Formula, Symmetry, Functional, Result
V2FeGa, Ama2, DFT-r2SCAN, magnetization 0.19 T; spin polarization P at the Fermi energy 12 %
Zr4AuGa, P4/mcc, DFT-r2SCAN, interband ε_2 at 0.5 eV 99; interband ε_2 at 0.75 eV 52; interband ε_2 at 1 eV 36; interband ε_2 at 1.25 eV 25; interband ε_2 at 1.5 eV 21; interband ε_2 at 2 eV 20